DFT results

r2SCAN+rVV10 gives NiCoMnMo4B7N7SeS7Br3Cl3 (P-3) a maximum on-site magnetic moment of 4.45 Bohr magnetons, a volume magnetization μ0M of 0.00 T and an energy by which FM order is favored over the best competing order of -4 meV per magnetic atom.

r²SCAN gives Ba2LaAg2 (Cmcm) a formation energy of -0.2 eV/atom.

r²SCAN predicts that Pd2HfO6 (Pc) has a ρ of 8.35 g/cm3, a formation energy ΔEcp relative to the most competing phases of 44 meV per atom and an atomisation energy per atom of 5.03 eV/atom.

r²SCAN gives SrCoMnN2 (Pc) a formation energy of -0.4 eV/atom.